Compound  Symmetry  System  experiment  Functional  Remark  Result
TaSn2S4Se2  P3m1  -  -  PBE+D3(BJ)  -  crystal density 5.881 g/cm^3; average nearest-neighbor distance 2.573 Å; length of lattice vector a 3.606 Å; lattice parameter c 17.66 Å; avg. NN distance at the Ta site (6 neighbors) 2.571 Å
TaSnS₄  Cmmm  -  -  DFT (PBEsol)  -  crystal density 5.445 g/cm^3; average nearest-neighbor distance 2.450 Å; length of lattice vector a 8.316 Å; unit cell dimension b 8.469 Å; lattice parameter c 3.705 Å; avg. NN distance at the Ta site (6 neighbors) 2.441 Å
Janus SnSSe  P3m1  -  -  PBE+D3(BJ)  -  crystal density 5.291 g/cm^3; average nearest-neighbor distance 2.643 Å; length of lattice vector a 3.753 Å; lattice parameter c 5.909 Å; avg. NN distance at the Sn site (6 neighbors) 2.657 Å
La₂TiFeO₆  R3̄  -  -  DFT (PBEsol)  -  crystal density 6.613 g/cm^3; average nearest-neighbor distance 2.052 Å; length of lattice vector a 5.599 Å; lattice parameter c 13.25 Å; avg. NN distance at the Ti site (6 neighbors) 1.957 Å
ZrGeSi₂O₈  C2  -  -  DFT (r2SCAN)  -  crystal density 2.956 g/cm^3; average nearest-neighbor distance 1.660 Å; length of lattice vector a 7.338 Å; unit cell dimension b 7.295 Å; lattice parameter c 7.306 Å; lattice parameter β (conventional cell) 91.02 deg
Rb₂SnF₆  P3̄m1  -  -  DFT (PBEsol)  -  crystal density 4.418 g/cm^3; average nearest-neighbor distance 2.195 Å; length of lattice vector a 6.046 Å; lattice parameter c 4.793 Å; avg. NN distance at the Rb site (12 neighbors) 3.028 Å
Au3Cl2Br  Immm  -  -  DFT (PBE)  -  crystal density 7.586 g/cm^3; average nearest-neighbor distance 2.641 Å; length of lattice vector a 3.831 Å; unit cell dimension b 7.676 Å; lattice parameter c 11.04 Å; avg. NN distance at the Au site (6 neighbors) 2.998 Å
ordered Cd₀.₅Zn₀.₅Se  P3m1  -  -  DFT (PBEsol)  -  crystal density 5.552 g/cm^3; average nearest-neighbor distance 2.490 Å; length of lattice vector a 4.122 Å; lattice parameter c 6.825 Å; shortest Cd–X distance (X any atom) 2.592 Å
ordered In₀.₅Sc₀.₂₅Al₀.₂₅N  Pm  -  -  DFT (PBE)  -  crystal density 5.211 g/cm^3; average nearest-neighbor distance 2.024 Å; length of lattice vector a 5.505 Å; unit cell dimension b 3.433 Å; lattice parameter c 6.029 Å; lattice parameter β (conventional cell) 90.25 deg
Co3Sn2S2  R-3m  spins alternating (0001) planes  Co3Sn2S2 (rhombohedral, R-3m): density 7.23 g/cm³ (calculated from lattice parameters)  DFT (PBEsol)  -  crystal density 7.587 g/cm^3; average nearest-neighbor distance 2.281 Å
B2 NiAl  Pm3̄m  ε_biax = +0.75% in the (001) plane  unstrained NiAl (Pm-3m): density 5850 kg/m³  DFT (PBEsol)  -  crystal density 6.041 g/cm^3; average nearest-neighbor distance 2.483 Å; distance from aluminum to the closest atom in its first coordination shell 2.483 Å; distance from aluminum to the furthest atom in its first coordination sphere 2.483 Å; εzz (z normal to the (001) plane) -1.106 %
ordered Hf₀.₅Zr₀.₅GeO₄  P422  -  -  DFT (PBEsol)  -  crystal density 7.394 g/cm^3; average nearest-neighbor distance 1.859 Å; length of lattice vector a 5.098 Å; lattice parameter c 4.692 Å; avg. NN distance at the Ge site (4 neighbors) 1.793 Å
MgZn₂O₃  Cm  -  -  DFT (PBEsol)  -  crystal density 4.744 g/cm^3; average nearest-neighbor distance 1.969 Å; length of lattice vector a 5.590 Å; unit cell dimension b 9.680 Å; lattice parameter c 5.575 Å; lattice parameter β (conventional cell) 109.5 deg
WTiS₂Se₂  P6̄m2  -  -  PBE+D3(BJ)  -  crystal density 6.587 g/cm^3; average nearest-neighbor distance 2.476 Å; length of lattice vector a 3.270 Å; lattice parameter c 12.35 Å; avg. NN distance at the Ti site (6 neighbors) 2.520 Å
Ta₃WC₄  C2/c  -  -  DFT (r2SCAN)  -  crystal density 14.66 g/cm^3; average nearest-neighbor distance 2.196 Å; length of lattice vector a 10.86 Å; unit cell dimension b 6.306 Å; lattice parameter c 5.434 Å; lattice parameter β (conventional cell) 109.4 deg
TaW  Pm-3m  -  -  DFT (PBE)  -  crystal density 17.78 g/cm^3; average nearest-neighbor distance 2.808 Å; length of lattice vector a 3.242 Å; shortest W–X distance (X any atom) 2.808 Å
Ga₆N₅P  P3m1  -  -  DFT (PBEsol)  -  crystal density 5.699 g/cm^3; average nearest-neighbor distance 1.980 Å; length of lattice vector a 3.273 Å; lattice parameter c 16.31 Å; average Ga-site bond length (first coordination sphere) 1.977 Å
Hf3NbO8  P-4m2  -  -  DFT (PBEsol)  -  crystal density 9.813 g/cm^3; average nearest-neighbor distance 2.052 Å; length of lattice vector a 3.548 Å; lattice parameter c 10.17 Å; avg. NN distance at the Nb site (4 neighbors) 2.037 Å
ZrNb₂N₃  I4/mmm  -  -  DFT (PBE)  -  crystal density 7.836 g/cm^3; average nearest-neighbor distance 2.195 Å; length of lattice vector a 3.162 Å; lattice parameter c 13.52 Å; avg. NN distance at the Zr site (6 neighbors) 2.234 Å
YInAlN3  Imm2  -  -  DFT (r2SCAN)  -  crystal density 6.304 g/cm^3; average nearest-neighbor distance 2.177 Å; length of lattice vector a 3.189 Å; unit cell dimension b 4.693 Å; lattice parameter c 9.600 Å; avg. NN distance at the Y site (6 neighbors) 2.355 Å
TlHF₂  P4/mmm  -  -  DFT (PBE)  -  crystal density 5.355 g/cm^3; average nearest-neighbor distance 2.058 Å; length of lattice vector a 4.490 Å; lattice parameter c 3.744 Å; avg. NN distance at the Tl site (2 neighbors) 1.872 Å
TiZrCu  I4mm  -  -  DFT (PBEsol)  -  crystal density 6.703 g/cm^3; average nearest-neighbor distance 2.699 Å; length of lattice vector a 3.051 Å; lattice parameter c 10.79 Å; avg. NN distance at the Ti site (13 neighbors) 2.907 Å
ScPb₂BiO₆  Fm3̄m  -  -  DFT (PBE)  doubtful  crystal density 8.735 g/cm^3; avg. NN distance at the Bi site (6 neighbors) 2.091 Å
ScNaSn  F4̄3m  -  -  DFT (PBE)  -  crystal density 3.969 g/cm^3; average nearest-neighbor distance 2.938 Å; length of lattice vector a 6.785 Å; avg. NN distance at the Na site (8 neighbors) 2.938 Å
Mg₃CuO₄  Pm3̄m  -  -  DFT (PBEsol)  -  crystal density 4.492 g/cm^3; average nearest-neighbor distance 2.100 Å; length of lattice vector a 4.200 Å; avg. NN distance at the Cu site (6 neighbors) 2.100 Å
ZrSiO₄  P4̄m2  -  ZrSiO4 (phase not stated): density 4.7 g/cm³  DFT (r2SCAN)  -  crystal density 4.927 g/cm^3; average nearest-neighbor distance 1.869 Å; length of lattice vector a 3.305 Å; lattice parameter c 5.655 Å; avg. NN distance at the Si site (4 neighbors) 1.797 Å
galena (PbS)  Fm-3m  -  density 7500 kg/m³ (cubic, 299 K), a = 5.93 Å (single crystal, 300 K)  DFT (PBEsol)  -  crystal density 7.763 g/cm^3; average nearest-neighbor distance 2.947 Å; length of lattice vector a 5.894 Å; avg. NN distance at the Pb site (6 neighbors) 2.947 Å
Li2TaPO6  R-3  -  -  DFT (PBE)  -  crystal density 5.859 g/cm^3; average nearest-neighbor distance 1.802 Å; length of lattice vector a 4.934 Å; lattice parameter c 12.98 Å; avg. NN distance at the P site (6 neighbors) 1.721 Å
Sn₂ScTaO₆  P4/mmm  -  -  DFT (PBE)  -  crystal density 6.833 g/cm^3; average nearest-neighbor distance 2.150 Å; length of lattice vector a 4.066 Å; lattice parameter c 8.223 Å; avg. NN distance at the Sc site (6 neighbors) 2.066 Å
ordered Mg₀.₆Zn₀.₄S  C2/m  -  -  DFT (PBEsol)  -  crystal density 3.606 g/cm^3; average nearest-neighbor distance 2.536 Å; length of lattice vector a 12.00 Å; unit cell dimension b 3.620 Å; lattice parameter c 8.860 Å; lattice parameter β (conventional cell) 119.4 deg
WMoN2  P-3m1  -  -  DFT (PBEsol)  doubtful: the cells may differ in a second way, such as a distortion that only some of them made, so their differences needn't come from the stated change  crystal density 12.96 g/cm^3; average nearest-neighbor distance 2.163 Å
CaHfO2  R3m  -  -  DFT (PBEsol)  -  crystal density 6.134 g/cm^3; average nearest-neighbor distance 2.089 Å; length of lattice vector a 3.528 Å; lattice parameter c 18.87 Å; avg. NN distance at the Ca site (3 neighbors) 2.310 Å